the aqueous cleavage of the Ge-O bond of Ge(OH)F2-OGe(OH)3 (a cluster model of GeO2) by HF2⁻, 3 further explicit waters, etchant at 1 mol/L, associative path | ωB97M-V/SMD//B3LYP-D4 (remark: this method missed its lab check) | Gibbs energy of the third intermediate relative to the separated reactants (adduct, 25 °C): -54.5 kJ/mol | Gibbs energy of the fourth transition state relative to the separated reactants (Ge-O breaks, 25 °C): -33.0 kJ/mol | Gibbs energy of the product complex relative to the separated reactants (25 °C): -60.5 kJ/mol
aqueous Si-N bond rupture in the Si(OSiH$_3$)$_2$(NH$_2$)-NHSiH$_3$ cluster model of Si oxynitride with F⁻ as the etching species, plus 3 explicit H2O, etchant conc. 1 M, proceeding associatively | PBE0-D3(BJ)/SMD//B3LYP-D4 (remark: this method missed its lab check) | Gibbs energy of the third intermediate relative to the separated reactants (adduct, 25 °C): 35.6 kJ/mol | Gibbs energy of the fourth intermediate relative to the separated reactants (adduct, 25 °C): 53.2 kJ/mol | Gibbs energy of the fifth intermediate relative to the separated reactants (adduct, 25 °C): 64.9 kJ/mol | Gibbs energy of the sixth transition state relative to the separated reactants (Si-N breaks, 25 °C): 67.9 kJ/mol | Gibbs energy of the product complex relative to the separated reactants (25 °C): 12.7 kJ/mol
Si-N cleavage reaction in the SiN_x wet etch by aqueous HF (model cluster Si(NH$_2$)$_3$-N(SiH$_3$)$_2$), plus 3 explicit H2O, etchant conc. 1 M, proceeding associatively | ωB97M-V/C-PCM//B3LYP-D4 (remark: this method missed its lab check) | Gibbs energy of the third intermediate relative to the separated reactants (adduct, 25 °C): -43.6 kJ/mol | Gibbs energy of the fourth transition state relative to the separated reactants (2 H transfers, 25 °C): 30.9 kJ/mol | Gibbs energy of the fourth intermediate relative to the separated reactants (adduct, 25 °C): 17.3 kJ/mol | Gibbs energy of the product complex relative to the separated reactants (25 °C): -63.4 kJ/mol
Si–O bond cleavage in Si(OSiH$_3$)$_2$F-OSiH$_3$ (a cluster model of SiO$_2$) by aqueous F⁻ in the presence of NH$_4$⁺, extra explicit H2O: 3, etchant: 1 mol/L, preassociated, mechanism: associative | LC-ωPBE-D3(BJ)/SMD//B3LYP-D4 (remark: this method missed its lab check) | Gibbs energy of the third intermediate relative to the separated reactants (adduct, 25 °C): 55.5 kJ/mol | Gibbs energy of the fourth intermediate relative to the separated reactants (adduct, 25 °C): 53.7 kJ/mol | Gibbs energy of the fourth transition state relative to the separated reactants (Si-O breaks, 25 °C): 65.6 kJ/mol | Gibbs energy of the product complex relative to the separated reactants (25 °C): 23.9 kJ/mol
cleavage of the Si-N bond in Si(NH$_2$)$_2$F-NHSiH$_3$ (Si3N4 cluster model) by aqueous HF in the presence of HCl, extra explicit H2O: 3, etchant: 1 mol/L, preassociated, mechanism: associative | ωB97M-V/C-PCM//B3LYP-D4 (remark: this method missed its lab check) | Gibbs energy of the third intermediate relative to the separated reactants (adduct, 25 °C): -82.4 kJ/mol | Gibbs energy of the fourth transition state relative to the separated reactants (2 H transfers, 25 °C): -63.4 kJ/mol | Gibbs energy of the fourth intermediate relative to the separated reactants (adduct, 25 °C): -152.1 kJ/mol | Gibbs energy of the fifth transition state relative to the separated reactants (Si-N breaks, 25 °C): -125.2 kJ/mol | Gibbs energy of the product complex relative to the separated reactants (25 °C): -138.5 kJ/mol
the aqueous cleavage of the Si-N bond of Si(NHSiH3)2F-NHSiH3 (a cluster model of silicon nitride) by NH3, 3 further explicit waters, etchant at 1 mol/L, associative path | PBE0-D3(BJ)/SMD//B3LYP-D4 (remark: this method missed its lab check) | Gibbs energy of the third intermediate relative to the separated reactants (adduct, 25 °C): 57.1 kJ/mol | Gibbs energy of the fourth transition state relative to the separated reactants (Si-N breaks, 25 °C): 73.3 kJ/mol | Gibbs energy of the product complex relative to the separated reactants (25 °C): 5.6 kJ/mol
aqueous-phase reaction of H$_3$PO$_4$, aided by H$_3$O⁺, with the silicon nitride model compound Si(NH$_2$)$_2$(OH)-NHSiH$_3$ to break the Si–N bond, extra explicit H2O: 3, etchant: 1 mol/L, preassociated, mechanism: associative | PBE0-D3(BJ)/SMD//B3LYP-D4 (remark: this method missed its lab check) | Gibbs energy of the third intermediate relative to the separated reactants (adduct, 25 °C): -78.6 kJ/mol | Gibbs energy of the product complex relative to the separated reactants (25 °C): -138.8 kJ/mol
Si–Ge bond cleavage in Si(GeH$_3$)(OH)$_2$-GeH$_3$ (a cluster model of SiGe) by H$_2$F$_3$⁻ in aqueous solution, plus 3 explicit H2O, etchant conc. 1 M, proceeding associatively | ωB97M-V/SMD//B3LYP-D4 (remark: this method missed its lab check) | Gibbs energy of the third intermediate relative to the separated reactants (with the bond broken and a new group on the center, 25 °C): 19.4 kJ/mol | Gibbs energy of the fourth transition state relative to the separated reactants (5 H transfers, 25 °C): 26.9 kJ/mol | Gibbs energy of the product complex relative to the separated reactants (25 °C): -100.3 kJ/mol
the aqueous cleavage of the Si-O bond of SiF3-OB(OH)3⁻ (a cluster model of borosilicate glass) by HF, 3 further explicit waters, etchant at 1 mol/L, associative path | r²SCAN-D4/SMD//B3LYP-D4 (remark: this method missed its lab check) | Gibbs energy of the third intermediate relative to the separated reactants (adduct, 25 °C): -24.2 kJ/mol | Gibbs energy of the fourth intermediate relative to the separated reactants (adduct, 25 °C): -21.2 kJ/mol | Gibbs energy of the fifth transition state relative to the separated reactants (Si-O breaks, 25 °C): -3.4 kJ/mol | Gibbs energy of the product complex relative to the separated reactants (25 °C): -20.7 kJ/mol
aqueous cleavage of the Si-O bond of Si-OH at a corner of the cage Si4O6, whose other corners bear H (a cluster model of SiO2) by HF, plus 3 explicit H2O, etchant conc. 1 M, proceeding associatively | ωB97M-V/C-PCM//B3LYP-D4 (remark: this method missed its lab check) | Gibbs energy of the third intermediate relative to the separated reactants (adduct, 25 °C): 23.3 kJ/mol | Gibbs energy of the fourth transition state relative to the separated reactants (Si-O breaks and H transfer, 25 °C): 36.1 kJ/mol
the aqueous cleavage of the Si-O bond of Si(OSiH3)F2-OSiH3 (a cluster model of SiO2) by HF, 6 further explicit waters, etchant at 1 mol/L, associative path | r²SCAN-D4/SMD//B3LYP-D4 (remark: this method missed its lab check) | Gibbs energy of the third intermediate relative to the separated reactants (adduct, 25 °C): 23.8 kJ/mol | Gibbs energy of the fourth transition state relative to the separated reactants (Si-O breaks, 25 °C): 35.7 kJ/mol | Gibbs energy of the product complex relative to the separated reactants (25 °C): 18.2 kJ/mol
F⁻-induced Si–N bond scission in Si(NHSiH$_3$)F$_2$-NHSiH$_3$ (a cluster representing silicon nitride) in water, plus 3 explicit H2O, etchant conc. 1 M, proceeding associatively | PBE0-D3(BJ)/SMD//B3LYP-D4 (remark: this method missed its lab check) | Gibbs energy of the third intermediate relative to the separated reactants (adduct, 25 °C): 14.2 kJ/mol | Gibbs energy of the fourth transition state relative to the separated reactants (Si-N breaks, 25 °C): 21.2 kJ/mol | Gibbs energy of the product complex relative to the separated reactants (25 °C): -25.9 kJ/mol
aqueous cleavage of the Si-N bond of Si(NH2)3-N(SiH3)2 (a cluster model of silicon nitride) by NH2OH (by its O), plus 3 explicit H2O, etchant conc. 1 M, proceeding associatively | r²SCAN-D4/SMD//B3LYP-D4 (remark: this method missed its lab check) | Gibbs energy of the third intermediate relative to the separated reactants (adduct, 25 °C): -9.7 kJ/mol | Gibbs energy of the fourth transition state relative to the separated reactants (Si-N breaks, 25 °C): 50.7 kJ/mol | Gibbs energy of the product complex relative to the separated reactants (25 °C): -32.9 kJ/mol
Ga–O bond-breaking reaction of the Ga$_2$O$_3$ model cluster Ga(OH)$_2$(H$_2$O)-OGa(OH)$_2$(H$_2$O) with HO$_2$⁻ (O–O bond retained) in water, 3 additional explicit water molecules, 1 M etchant, pathway in which the metal first binds the incoming group | ωB97M-V/C-PCM//B3LYP-D4 (remark: this method missed its lab check; includes the metal's uptake of water; the metal may hold too few waters; forms with a further bridge, which can be much lower, were left out) | Gibbs energy of the third intermediate relative to the separated reactants (with the bond whole and a new group other than water on the metal, 25 °C): -74.9 kJ/mol | Gibbs energy of the fourth transition state relative to the separated reactants (Ga-O breaks, 25 °C): -41.2 kJ/mol | Gibbs energy of the product complex relative to the separated reactants (25 °C): -48.9 kJ/mol
Si–O bond-breaking reaction of the SiO$_2$ model cluster Si(OH)F$_2$-OSiH$_3$ with HO$_2$⁻ (O–O bond retained) in water, plus 3 explicit H2O, etchant conc. 1 M, proceeding associatively | LC-ωPBE-D3(BJ)/SMD//B3LYP-D4 (remark: this method missed its lab check) | Gibbs energy of the third intermediate relative to the separated reactants (adduct, 25 °C): 15.1 kJ/mol | Gibbs energy of the fourth transition state relative to the separated reactants (Si-O breaks, 25 °C): 17.6 kJ/mol | Gibbs energy of the product complex relative to the separated reactants (25 °C): -25.6 kJ/mol
breaking of the Si-N bond in a cluster model of SiCN, Si(NH$_2$)$_3$-NHSi(CH$_3$)$_3$, by HF with H$_3$O⁺ participation in the aqueous phase, extra explicit H2O: 3, etchant: 1 mol/L, preassociated, mechanism: associative | ωB97M-V/C-PCM//B3LYP-D4 (remark: this method missed its lab check) | Gibbs energy of the third intermediate relative to the separated reactants (adduct, 25 °C): -162.7 kJ/mol | Gibbs energy of the fourth transition state relative to the separated reactants (H transfer, 25 °C): -132.4 kJ/mol | Gibbs energy of the fourth intermediate relative to the separated reactants (adduct, 25 °C): -132.7 kJ/mol | Gibbs energy of the fifth transition state relative to the separated reactants (H transfer, 25 °C): -109.3 kJ/mol | Gibbs energy of the fifth intermediate relative to the separated reactants (adduct, 25 °C): -147.7 kJ/mol | Gibbs energy of the sixth transition state relative to the separated reactants (Si-N breaks, 25 °C): -119.2 kJ/mol